DFT results

CuZn2GaSe4 (I-4), (100) surface / DFT (r2SCAN) / surface energy σ 0.89 J m-2
CoSn-type NiIn, (20-21)-oriented surface, spin polarization neglected / DFT (r2SCAN) / E_vac − EF 4.35 eV
cubic spinel zinc gallium oxide / hybrid DFT (HSE06) / calculated direct gap Eg^dir 4.60 eV / bandgap calculated with spin–orbit coupling (SOC) 4.38 eV / mass density 6.17 g/cc / E_hull (compound itself excluded from the hull) -51 meV atom⁻¹; vs expt.: density 6.17 g/cm³ (spinel, single crystal)
Pr2Ir3Al (R-3m), (11-26) surface / DFT (r2SCAN) / surface energy σ 1.57 J m-2